DFT results

Within phonons at Γ and the response to a field (r2SCAN+rVV10), tetragonal PbTiO3 [P4mm] (temperature: 300, bands: hse06, carriers: holes, doping: 19) is found to have an ε_s (AMSET input) of 68.9 and a ħω_po of 62 meV.
Be2ZnS3 [Cc, monoclinic] was studied in phonons at Γ and the response to a field (r2SCAN), where its ε_s (AMSET input) equals 7.8 and its ħω_po equals 55 meV.